DFT results

the gas-phase reaction ReCp(CO)2(PH3) → ReCp(CO)(PH3) + CO by a collision-limit estimate on ωB97M-V//PBE0-D3(BJ) (remark: not checked against measurements; a ground state's spin is unsure) -> common logarithm of an upper bound on the high-pressure-limit rate constant in s⁻¹ at 200 °C -13.1, common logarithm of an upper bound on the high-pressure-limit rate constant in s⁻¹ at 300 °C -7.6, common logarithm of an upper bound on the high-pressure-limit rate constant in s⁻¹ at 400 °C -3.7
gas-phase reaction ZrH3 → ZrH2 + H by a collision-limit estimate on ωB97M-V//PBE0-D3(BJ) (remark: not checked against measurements; a ground state's spin is unsure) -> common logarithm of an upper bound on the high-pressure-limit rate constant in s⁻¹ at 200 °C -17.7, common logarithm of an upper bound on the high-pressure-limit rate constant in s⁻¹ at 300 °C -11.8, common logarithm of an upper bound on the high-pressure-limit rate constant in s⁻¹ at 400 °C -7.6
gas-phase reaction InH2(NHMe) → InH2 + NHMe by a collision-limit estimate on PBE0-D3(BJ) (remark: not checked against measurements) -> common logarithm of an upper bound on the high-pressure-limit rate constant in s⁻¹ at 200 °C -12.4, common logarithm of an upper bound on the high-pressure-limit rate constant in s⁻¹ at 300 °C -7.1, common logarithm of an upper bound on the high-pressure-limit rate constant in s⁻¹ at 400 °C -3.4
the gas-phase reaction CoCl2(PH3) → CoCl2 + PH3 by a collision-limit estimate on CCSD(T)//PBE0-D3(BJ) (remark: not checked against measurements) -> common logarithm of an upper bound on the high-pressure-limit rate constant in s⁻¹ at 200 °C 9.2, common logarithm of an upper bound on the high-pressure-limit rate constant in s⁻¹ at 300 °C 10.4, common logarithm of an upper bound on the high-pressure-limit rate constant in s⁻¹ at 400 °C 11.2
the gas-phase reaction [ZrCl4]2 → 2 ZrCl4 by a collision-limit estimate on ωB97M(2)//PBE0-D3(BJ) (remark: not checked against measurements) -> common logarithm of an upper bound on the high-pressure-limit rate constant in s⁻¹ at 200 °C 12.4
gas-phase reaction GeCl3(NHiPr) → GeCl3 + NHiPr by a collision-limit estimate on PBE0-D3(BJ) (remark: not checked against measurements) -> common logarithm of an upper bound on the high-pressure-limit rate constant in s⁻¹ at 200 °C -14.8, common logarithm of an upper bound on the high-pressure-limit rate constant in s⁻¹ at 300 °C -8.7, common logarithm of an upper bound on the high-pressure-limit rate constant in s⁻¹ at 400 °C -4.4
the gas-phase reaction GeH3I → GeH2I + H by a collision-limit estimate on r²SCAN-D4//PBE0-D3(BJ) (remark: not checked against measurements) -> common logarithm of an upper bound on the high-pressure-limit rate constant in s⁻¹ at 200 °C -18.8, common logarithm of an upper bound on the high-pressure-limit rate constant in s⁻¹ at 300 °C -12.5, common logarithm of an upper bound on the high-pressure-limit rate constant in s⁻¹ at 400 °C -8.0
gas-phase reaction PbI2 → PbI + I by a collision-limit estimate on ωB97M(2)//PBE0-D3(BJ) (remark: not checked against measurements; spin-orbit coupling is treated only roughly) -> common logarithm of an upper bound on the high-pressure-limit rate constant in s⁻¹ at 200 °C -8.3, common logarithm of an upper bound on the high-pressure-limit rate constant in s⁻¹ at 300 °C -4.1, common logarithm of an upper bound on the high-pressure-limit rate constant in s⁻¹ at 400 °C -1.2